First-principles data

crystal & case & theory & remark & result \\
\hline
gas-phase reaction SiH3OCH(CH2N(CH3)2)(CH3) → SiHOCH(CH2N(CH3)2)(CH3) + H2 & - & ωB97M-V//PBE0-D3(BJ) & not checked against measurements & ΔH_298K of reaction 115.1 kJ/mol \\
gas-phase reaction Al(CH3)2I → Al(CH3)I + CH3 & - & r²SCAN+rVV10//PBE0-D3(BJ) & not checked against measurements & ΔH_298K of reaction 313.8 kJ/mol \\
protolytic elimination of C$_{2}$H$_{6}$ from Ga(C$_{2}$H$_{5}$)$_{3}$ + HCOOH to form Ga(C$_{2}$H$_{5}$)$_{2}$(HCOO) in the gas phase & - & CCSD(T)//ωB97X-D3(BJ) & - & 298 K reaction enthalpy -165.8 kJ/mol \\
gas-phase reaction Ba(hfac)2 + H2O → Ba(OH)(hfac) + Hhfac & hfac: hexafluoroacetylacetonato & ωB97M-V//PBE0-D3(BJ) & not checked against measurements & ΔH_298K for the reaction 134.8 kJ/mol; Gibbs energy change on reaction at 298 K and 1 bar 120 kJ/mol; Gibbs energy change on reaction at 500 K and 1 bar 108 kJ/mol; Gibbs energy change on reaction at 700 K and 1 bar 95 kJ/mol \\